Calculated properties

tetragonal barium titanate (P4mm, No. 99), Na interstitial (Naᵢ), dopant-favourable growth limit, μ_Na − μ_Na(elemental) = 0 eV by r²SCAN with HSE06 band edges + a hydrogenic model with r²SCAN's band mass (remark: the perfect host is probably unstable at 0 K; a lower state may be missing; not checked against measurements) → formation energy E_f of the defect with charge 0 for a Fermi level at the top of the valence band 3.07 eV
NiAl (nickel monoaluminide) (Pm3̄m, No. 221), nickel-on-aluminum-site plus aluminum monovacancy pair by PBEsol + transition-state theory with r²SCAN vibrations (remark: the same calculation in r2SCAN missed its lab check on diffusion in compounds; its lowest form is Ni vacancy plus 2 × Ni on Al's site) → log10 Dd (Dd in cm²/s, diffusivity of the defect itself, T = 300 °C) -20.0
amorphous In-Ga-Zn oxide (In:Ga:Zn = 1:3:6), 12 non-hydroxyl O atoms (those within 4 Å of the defect) at interstitial H (charge -1; as a hydroxyl; nearest metals Zn at 2.4 Å, Zn at 2.5 Å, Zn at 2.6 Å, Ga at 2.6 Å and Zn at 3.0 Å) by r2SCAN (remark: not checked against measurements; a learned potential made the glass; metals trap two of the electrons, and in HSE06 such forms are almost never as stable as charge +1; includes a lasting rearrangement of the glass; without the cell's charged background, about 0.2 eV higher per unit of positive charge) → mean initial-state O 1s core-level shift (CLS) in binding energy vs. the same atoms without the defect -0.07 eV
unsupported 8-cation-layer HfO₂ (110) slab cleaved from the monoclinic P21/c phase, HCl coverage of 3 per 38 Å² on each side by r²SCAN+rVV10 (remark: not checked against measurements; some molecules are loosely bound and turn easily; sensitive to the arrangement of H) → separation of cation layers 1 and 2 (layer 1 at the face with the higher vacuum level) 1.597 Å, separation of cation layers 2 and 3 (layer 1 at the face with the higher vacuum level) 2.040 Å, separation of cation layers 3 and 4 (layer 1 at the face with the higher vacuum level) 1.548 Å, separation of cation layers 4 and 5 (layer 1 at the face with the higher vacuum level) 2.078 Å, separation of cation layers 5 and 6 (layer 1 at the face with the higher vacuum level) 1.532 Å, separation of cation layers 6 and 7 (layer 1 at the face with the higher vacuum level) 2.067 Å
a-Si₃N₄ with 4.3 NH₂/nm² and 4.3 NH/nm², reaction [C5H7O2]* + HfCp2Me2 → Me* + [C5H7O2]Hf(C5H5)2Me (HfCp2Me2 = bis(cyclopentadienyl)dimethylhafnium) at a full inhibitor layer of acetylacetone (enol) (bound by Hacac + NH2* → C5H7O2* + NH3; 3.4 per nm²), less one molecule per cell,, 1.16 nm² surface unit cell, gas-phase pressure of 10 Pa by transition-state theory on r²SCAN+rVV10 (remark: not checked against measurements; from a constrained structure, not a true saddle; its edge-sharing tetrahedra may be unusually reactive; one patch of a glass that a learned potential made; the slab has a lower form; with estimated vibrations) → lg(A/s⁻¹) for the forward reaction of the adsorbed reactant, T = 250 °C 10.9, log10 of the rate constant from the adsorbed state in s⁻¹ at 250 °C -31.9
Au2 Sc1 (I4/mmm, No. 139), r2SCAN-optimized geometry by HSE06 + Boltzmann transport with a constant relaxation time (remark: the same calculation in r2SCAN missed its lab check on Hall coefficients for a constant mean free path; the mean Hall coefficient's sign depends on the scattering that is assumed) → ordinary Hall coefficient R0 at 295 K in a weak field parallel to a (negative for electron-like carriers) -4.36 ×10⁻¹⁰ m³/C, 295 K low-field ordinary Hall coefficient (B along c, electrons negative, holes positive) 1.57 ×10⁻¹⁰ m³/C, ordinary ⟨RH⟩ (295 K, B → 0, orientation average) -2.38 ×10⁻¹⁰ m³/C
Ta₂C (tantalum hemicarbide) (P3̄m1, No. 164), neutral Ta-site vacancy (VTa), Δμ_Ta = 0 relative to the pure element by r2SCAN (remark: not checked against measurements) → E_form 5.40 eV
aqueous-phase Ge–Ge cleavage reaction of Ge(GeH₃)(OH)₂-GeH₃ (a cluster model for Ge) with HF, plus 3 explicit H2O, etchant conc. 1 M, proceeding associatively by r²SCAN-D4/SMD//B3LYP-D4 (remark: this method missed its lab check; in ωB97M-V/SMD it lies below a neighboring minimum, so is no barrier from that side) → relative Gibbs free energy of TS1 (Ge-F bond forming and 2 H transfers, 25 °C, separated reactants set to zero) 44.8 kJ/mol
amorphous In-Zn oxide (In:Zn = 2:1), O atom (bonded to 3 In and 1 Zn; 2.41 Å from the defect) at interstitial H (charge +1; as a hydroxyl; nearest metals In at 2.6 Å, In at 2.6 Å, Zn at 2.7 Å, Zn at 2.8 Å and Zn at 3.0 Å) by HSE06 on r²SCAN geometries (remark: such values missed their lab check; a learned potential made the glass; includes a lasting rearrangement of the glass) → C_Q(¹⁷O) -1.90 MHz
AlSb (aluminum antimonide), C-for-Al substitution (CAl), q = +1, n_def = 1 × 10²⁰ cm⁻³, no scattering by free carriers by PBEsol (partly with r²SCAN force constants) + T-matrix and Boltzmann transport (remark: the same calculation in r2SCAN missed its lab check on dopants that give free carriers; the defect's scattering is probably a little low) → mean inverse phonon lifetime at 0.5 THz from defect-induced force-constant changes alone 0.025 ns⁻¹, mean inverse phonon lifetime at 1 THz from defect-induced force-constant changes alone 0.81 ns⁻¹, mean inverse phonon lifetime at 1.5 THz from defect-induced force-constant changes alone 26 ns⁻¹, mean inverse phonon lifetime at 2 THz from defect-induced force-constant changes alone 92 ns⁻¹, mean inverse phonon lifetime at 3 THz from defect-induced force-constant changes alone 61 ns⁻¹
a free-standing (011) film of 8 cation layers cut from polar orthorhombic (Pca21) Hf0.5Zr0.5O2, polar axis c, Hf and Zr in alternate planes, with 4 H2O taken up on each face per 37 Å² cell by LDA on r²SCAN+rVV10 geometries (remark: not checked against measurements; some molecules are loosely bound and turn easily; sensitive to the arrangement of H) → vacuum level difference between the polar faces (positive minus negative) -1.68 eV
monolayer MoS₂ with 8.6 S per nm² replaced by Cl, removal of one surface atom as SCl2(g), A = 1.40 nm² per surface cell by r²SCAN+rVV10 (remark: not checked against measurements; a rebuilt layer, which a real surface needn't reach; an upper bound) → energy required for removal at the least strongly held site found, any ligands being taken from the surface 8.08 eV
gas-phase reaction Ru(EtCp)(dmpd) → Ru(EtCp) + dmpd, dmpd: 2,4-dimethylpentadienyl by optB88-vdW//PBE0-D3(BJ) (remark: not checked against measurements) → heat of reaction, ΔH, at 298 K 495.2 kJ/mol
S1 Sb3 Zr5 (P6₃/mcm, No. 193), r2SCAN-optimized geometry by PBEsol + Boltzmann transport with a constant mean free path (remark: the same calculation in r2SCAN missed its lab check; a component's sign depends on the scattering that is assumed; so anisotropic that a polycrystal's value can lie far from the mean) → ordinary Hall coefficient R0 at 295 K in a weak field parallel to a (negative for electron-like carriers) 2.04 ×10⁻¹⁰ m³/C, 295 K low-field ordinary Hall coefficient (B along c, electrons negative, holes positive) 5.88 ×10⁻¹⁰ m³/C, ordinary ⟨RH⟩ (295 K, B → 0, orientation average) 3.32 ×10⁻¹⁰ m³/C
MoO(CH₃)Cl₂(a) → Mo(CH₃)Cl₂(a) + O(a) on the Mo(110) facet by harmonic transition-state theory on optB88-vdW//rev-vdW-DF2 (remark: the same calculation in rev-vdW-DF2 missed its lab check on barriers; an earlier saddle may be higher; further bonds break past the saddle) → 300 °C reverse rate constant per site at unit coverages, log10(k/s⁻¹) 9.1
bare Ru(10-10), MoO2Cl2 adsorbed, 0.92 nm² cell by RPBE//r²SCAN+rVV10 (remark: not checked against measurements; its electronic state is in doubt; r2SCAN+rVV10's magnetism here may be an artefact) → adsorption energy of the intact molecule, negative when bound -2.33 eV